{"compound": "interstitial O near the interfaces of the HfO2/SiO2 stack on Si(001)", "system": "0.9 Å into the amorphous HfO2 from interface 2, the first interface of SiO2 with HfO2, bonded to 1 Hf + 1 O + 1 Si at charge 0, bonded to 1 Hf + 2 Si at charge -2", "method": "HISS", "remark": "one site in one model; one charge is only metastable; includes a wider rearrangement of the stack; the defect moves or rebonds away from this site; not converged with the cell's size; its depth differs with its charge; the same calculation in HSE06 missed its lab check", "transition level above valence band of Si (0/-1) [eV]": -0.28, "transition level above valence band of Si (0/-2) [eV]": -0.86, "transition level above valence band of Si (-1/-2) [eV]": -1.43}
{"compound": "near-interface O vacancy with incorporated H in the Si4O5N2/Si(001) stack", "system": "4.7 Å from interface 1 on the amorphous Si4O5N2 side", "method": "HISS", "remark": "one site in one model; the same calculation in HSE06 missed its lab check", "transition level above valence band of Si (+1/0) [eV]": 0.71}
{"compound": "missing O atom with added Cl near the SiO2/Si(001) interface (model 2)", "system": "0.8 Å from interface 1 on the Si side", "method": "HISS", "remark": "one site in one model; a metastable level in HSE06; the passivant doesn't stay bonded at the defect; its rebonding leaves an atom further out short of a bond; its depth differs with its charge; the same calculation in HSE06 missed its lab check", "transition level above valence band of Si (+1/0) [eV]": 1.08, "transition level above valence band of Si (0/-1) [eV]": 0.79}